Computed values

formula & space group & case & method & remark & result \\
\hline
Ir2B & Pmmn & no spin & r2SCAN+rVV10 & - & density 18.47 g cm⁻³; E_coh 7.26 eV per atom; electronic density of states at the Fermi level N(EF) 0.644 per eV per atom \\
aluminum fluoride oxide (AlOF) & Pmn2₁ & - & GW (G0W0@r2SCAN) & - & theoretical bandgap 8.49 eV \\
Mo2O3 & R-3c & - & HSE06 & - & theoretical bandgap 0.39 eV \\
Mg₂Si₅N₈ & Cc & (111̄) surface & r²SCAN & may be polar & specific surface energy 2.40 J m-2 \\
SrSb₂Te₄ & R3̄m & - & r²SCAN & - & theoretical minimum direct energy gap 0.77 eV \\
La₂TbTiO₆ & P2₁/c & - & r2SCAN+U & - & density 6.88 g cm⁻³; ΔE vs. competing phases 34 meV per atom \\
In₇P₅S₃ & R3m & (101̄4) surface & r2SCAN+rVV10 & - & specific surface energy 0.74 J m-2 \\
La2Mn4GeSiC2 & Amm2 & double counting: fixed, bands: r2scan, kelvin: 600 & r2SCAN+DMFT at 600 K with a fixed double counting, paramagnetic & - & energy gap from paramagnetic DMFT 0.0 eV \\
ThVO₃ & Pnma & - & r2SCAN+U & - & density 8.69 g cm⁻³; ΔE vs. competing phases 85 meV per atom \\
titanium(II) telluride (TiTe) & P4/nmm & - & r²SCAN & - & bulk modulus K 39 GPa \\
Ba₂SnO₃ & Pnma & - & r²SCAN & - & magnetic moment 0.00 μB/atom \\
Ca₇LaCo₈N₈ & P4̄m2 & - & r²SCAN & - & maximum atomic magnetic moment μ_max 1.38 μ_B; μ_0M_s 0.00 T; spin polarization ratio at the Fermi energy (absolute value) 0.00 %; lowest energy among non-FM spin configurations, referenced to FM -186 meV per magnetic atom \\